First-principles data

Compound & Case & Method & Remark & Free-surface segregation energy from a substitutional site in bulk Cu (negative if bound) (solute at its most stable site on either fracture surface) [eV] \\
\hline
Sb at the Σ9 (221)[1-10] symmetric tilt grain boundary in fcc Cu & one solute atom per 0.77 nm² & r²SCAN & not checked against measurements & -2.23 \\